Calculated properties

[r²SCAN] Ru1 Sc3 Zn2 (space group P4/mmm): absorption of a small sphere in water (400 to 700 nm) = 16 μm²/μm³, absorption of a small sphere in water (700 to 1350 nm) = 8.2 μm²/μm³
[r²SCAN] Al1 Mo1 V2 (space group P4/mmm): absorption of a small sphere in water (400 to 700 nm) = 10 μm²/μm³, absorption of a small sphere in water (700 to 1350 nm) = 2.7 μm²/μm³
[r²SCAN] NiP (space group Cmc21): absorption of a small sphere in water (400 to 700 nm) = 14 μm²/μm³, absorption of a small sphere in water (700 to 1350 nm) = 4.6 μm²/μm³
[r²SCAN] Al1 Fe1 Pt2 (space group P4/mmm): absorption of a small sphere in water (400 to 700 nm) = 16 μm²/μm³, absorption of a small sphere in water (700 to 1350 nm) = 3.7 μm²/μm³
[r²SCAN+rVV10] LaC (space group C2/m): absorption of a small sphere in water (400 to 700 nm) = 34 μm²/μm³, absorption of a small sphere in water (700 to 1350 nm) = 8.6 μm²/μm³
[r²SCAN] C4 Nb5 Zr1 (space group C2/m): absorption of a small sphere in water (400 to 700 nm) = 13 μm²/μm³, absorption of a small sphere in water (700 to 1350 nm) = 4.6 μm²/μm³
[r²SCAN] Cu3Sb2 (space group Ibam): absorption of a small sphere in water (400 to 700 nm) = 17 μm²/μm³, absorption of a small sphere in water (700 to 1350 nm) = 3.4 μm²/μm³
[r²SCAN] S-MgCuAl2: absorption of a small sphere in water (400 to 700 nm) = 8.1 μm²/μm³, absorption of a small sphere in water (700 to 1350 nm) = 4.1 μm²/μm³